Compound; Theory; hop reaction energy (EFS − EIS) [eV]
Si atom jump along Si(0)–Si(2+)–O (entry 46, d(Si–Si) = 2.34 Å, θ(Si–O–Si) = 150°) in Si(001)/SiO2 interface model B at a strain of +7.0%; r²SCAN (CP2K, relaxed); 0.150